Calculated properties

## rhombohedral InRuZr6 (R-3, no. 148)
optB88-vdW results
density of states within about 0.2 eV of the Fermi level: 1.032 states/eV per atom

## monoclinic Y6AsSe5(010) slab (C2/m, no. 12), film thickness 6.0 Å
GGA-PBEsol results
remark: doubtful
density of states within about 0.2 eV of the Fermi level: 0.483 states/eV per atom

## Sr2TaO4 (I4/mmm), (100) surface, 6.0 Å film
HSE06 hybrid DFT results
density of states within about 0.2 eV of the Fermi level: 0.310 states/eV per atom

## tetragonal AuNb3(110) slab (P4/mmm, no. 123), film thickness 4.8 Å
r2SCAN+SOC results
remark: doubtful
density of states within about 0.2 eV of the Fermi level: 1.072 states/eV per atom